First-principles data

Within the study of a defect (r2SCAN+rVV10, against HSE06's band edges), interstitial H in InCl3 (C2/m) is found to have a defect's formation energy in mid-gap, under the growth that favours it of 1.14 eV.

Within the study of a defect (r2SCAN, against HSE06's band edges), a N dopant on an O site in HgPtV2O8 (C2/m) is found to have a defect's formation energy in mid-gap, under the growth that favours it of 4.22 eV, a peak energy of the acceptor's emission of 1.27 eV and a defect's classical barrier to capture of 0.79 eV.

Within the study of a defect (r2SCAN, against HSE06's band edges, with one trapped carrier's self-interaction removed), P on S's site in ZnBeS2 (P3m1) is found to have a defect's formation energy in mid-gap, under the growth that favours it of 0.26 eV.

H in an interstitial position in Ca2BiF (P2_1/c) was studied in the study of a defect (r2SCAN+rVV10, against HSE06's band edges), where its defect's formation energy in mid-gap, under the growth that favours it equals 1.02 eV and its formation energy of interstitial H⁺ at the valence-band top equals 0.92 eV.

H in an interstitial position in Na2ZrS3 (C2/m) was studied in the study of a defect (r2SCAN+rVV10, against HSE06's band edges), where its defect's formation energy in mid-gap, under the growth that favours it equals 1.14 eV.

H in an interstitial position in cubic K2Sn2O3 was studied in the study of a defect (r2SCAN, against HSE06's band edges), where its defect's formation energy in mid-gap, under the growth that favours it equals 1.55 eV.

Within the study of a defect (r2SCAN, against HSE06's band edges), interstitial H in NaLuTe2 (R-3m) is found to have a defect's formation energy in mid-gap, under the growth that favours it of 1.75 eV and a formation energy of interstitial H⁺ at the valence-band top of 1.27 eV.

H in an interstitial position in YInSe2 (R-3m) was studied in the study of a defect (r2SCAN, against HSE06's band edges), where its defect's formation energy in mid-gap, under the growth that favours it equals 1.20 eV and its formation energy of interstitial H⁺ at the valence-band top, from H2 gas equals 2.06 eV.

Within the study of a defect (r2SCAN, against HSE06's band edges), a P dopant on a S site in K2Zn3S4 (Ibam) is found to have a defect's formation energy in mid-gap, under the growth that favours it of 0.88 eV.

Interstitial H in KYTe2 (R-3m) was studied in the study of a defect (r2SCAN+rVV10, against HSE06's band edges), where its defect's formation energy in mid-gap, under the growth that favours it equals 1.98 eV.

A P dopant on a Si site in cubic perovskite strontium metasilicate was studied in the study of a defect (r2SCAN, against HSE06's band edges), where its defect's formation energy in mid-gap, under the growth that favours it equals 2.43 eV.

A K dopant on a Ba site in NaCl-type barium polonide was studied in the study of a defect (r2SCAN+rVV10, against HSE06's band edges, with one trapped carrier's self-interaction removed), where its defect's formation energy in mid-gap, under the growth that favours it equals 0.01 eV.

H in an interstitial position in antimony triselenide (P2_1/c) was studied in the study of a defect (r2SCAN+rVV10, against HSE06's band edges), where its defect's formation energy in mid-gap, under the growth that favours it equals 1.04 eV.

Sb on Te's site in MgZn3Te4 (Pnma) was studied in the study of a defect (r2SCAN+rVV10, against HSE06's band edges, with one trapped carrier's self-interaction removed), where its defect's formation energy in mid-gap, under the growth that favours it equals 0.36 eV, its peak energy of the acceptor's emission equals 1.40 eV and its defect's classical barrier to capture equals 1.61 eV.

Within the study of a defect (r2SCAN+rVV10, against HSE06's band edges, with one trapped carrier's self-interaction removed), H in an interstitial position in BaIn3I5 (Cmcm) is found to have a defect's formation energy in mid-gap, under the growth that favours it of 1.25 eV.

A Se dopant on a Br site in CuBeBr3 (C222) was studied in the study of a defect (r2SCAN+rVV10, against HSE06's band edges), where its defect's formation energy in mid-gap, under the growth that favours it equals 0.35 eV, its peak energy of the acceptor's emission equals 2.05 eV and its defect's classical barrier to capture equals 3.94 eV.

H in an interstitial position in Na5Sr2Sb3 (I4/mmm) was studied in the study of a defect (r2SCAN, against HSE06's band edges), where its defect's formation energy in mid-gap, under the growth that favours it equals 0.91 eV.

Within the study of a defect (r2SCAN, against HSE06's band edges), H in an interstitial position in NaYTe2 (R-3m) is found to have a defect's formation energy in mid-gap, under the growth that favours it of 1.82 eV and a formation energy of interstitial H⁺ at the valence-band top of 1.15 eV.

H in an interstitial position in BaCu2Te2 (Pnma) was studied in the study of a defect (r2SCAN+rVV10, against HSE06's band edges), where its defect's formation energy in mid-gap, under the growth that favours it equals 1.50 eV.

H in an interstitial position in vacancy-ordered double perovskite cesium hexachlorotellurate was studied in the study of a defect (r2SCAN+rVV10, against HSE06's band edges), where its defect's formation energy in mid-gap, under the growth that favours it equals 1.51 eV.

H in an interstitial position in NaLaSiSe4 (P2_1) was studied in the study of a defect (r2SCAN+rVV10, against HSE06's band edges), where its defect's formation energy in mid-gap, under the growth that favours it equals 1.80 eV and its formation energy of interstitial H⁺ at the valence-band top equals 0.28 eV.

Within the study of a defect (r2SCAN, against HSE06's band edges), H in an interstitial position in CdZnTe2 (I-42d) is found to have a defect's formation energy in mid-gap, under the growth that favours it of 1.99 eV.

Within the study of a defect (r2SCAN, against HSE06's band edges), a P dopant on a S site in LuAlS3 (Pnma) is found to have a defect's formation energy in mid-gap, under the growth that favours it of 1.53 eV.

Within the study of a defect (r2SCAN, against HSE06's band edges), H in an interstitial position in LaLuS3 (Pnma) is found to have a defect's formation energy in mid-gap, under the growth that favours it of 1.56 eV.

Within the study of a defect (r2SCAN, against HSE06's band edges), the H self-interstitial in Li2PdH6 (Fm-3m) is found to have a defect's formation energy in mid-gap, under the growth that favours it of 0.25 eV.

H in an interstitial position in TlAsSe2 (P1) was studied in the study of a defect (r2SCAN, against HSE06's band edges), where its defect's formation energy in mid-gap, under the growth that favours it equals 1.06 eV.

H in an interstitial position in LiYTe2 (R-3m) was studied in the study of a defect (r2SCAN+rVV10, against HSE06's band edges), where its defect's formation energy in mid-gap, under the growth that favours it equals 1.78 eV.

Within the study of a defect (r2SCAN, against HSE06's band edges), a N dopant on an O site in K4UO5 (P-1) is found to have a defect's formation energy in mid-gap, under the growth that favours it of 2.03 eV.

Interstitial H in spinel MgSc2Se4 (Fd-3m) was studied in the study of a defect (r2SCAN, against HSE06's band edges), where its defect's formation energy in mid-gap, under the growth that favours it equals 1.63 eV.

Interstitial H in Y2MgSe4 (Fd-3m) was studied in the study of a defect (r2SCAN+rVV10, against HSE06's band edges), where its defect's formation energy in mid-gap, under the growth that favours it equals 1.48 eV.

Interstitial H in Na2PdH6 (Fm-3m) was studied in the study of a defect (r2SCAN+rVV10, against HSE06's band edges), where its defect's formation energy in mid-gap, under the growth that favours it equals 0.56 eV.

A Na dopant on a Ca site in Ca4S3F2 (R-3m) was studied in the study of a defect (r2SCAN, against HSE06's band edges, with one trapped carrier's self-interaction removed), where its defect's formation energy in mid-gap, under the growth that favours it equals -0.46 eV.